First-principles data

Calculations on tetragonal GeMgN4TiZn (I-4, No. 82) with HSE06, on the structure from r2SCAN yield an electronic permittivity in HSE06 of 5.54.